Simulation summary

r2SCAN+rVV10 run on a single Al adatom on Al(111) with Au in a quarter of its top layer (remark: this method missed its lab check on metal adatoms; the added element's arrangement is assumed) finished: adatom adsorption energy E_ads (gas-phase atom as zero, negative if bound) = -2.809 eV
r2SCAN+rVV10 run on isolated Ni adatom on Rh(111) under 3% biaxial compressive strain (remark: this method missed its lab check on metal adatoms; functionals disagree on its spin; the slab's magnetism may be an artefact) finished: adatom adsorption energy E_ads (gas-phase atom as zero, negative if bound) = -3.778 eV